Calculated properties

compound & system & theory & remark & nuclear quadrupole coupling constant C_Q of ¹⁷O [MHz] \\
\hline
a-InGaZnO4 at a low density of 5.53 g/cm³ & O atom (bonded to 1 In, 1 Ga and 1 Zn; to 2 Ga and 3 Zn without the defect; 3.44 Å from the defect) at interstitial H (charge -1; as a hydroxyl; nearest metals Ga at 2.4 Å, Zn at 2.5 Å, Zn at 2.5 Å, Zn at 2.9 Å and Ga at 3.1 Å) & HSE06 on r2SCAN geometries & such values missed their lab check; a learned potential made the glass; it may ionize in a larger cell; metals trap two of the electrons, and in HSE06 such forms are almost never as stable as charge +1; includes a lasting rearrangement of the glass & -3.13 \\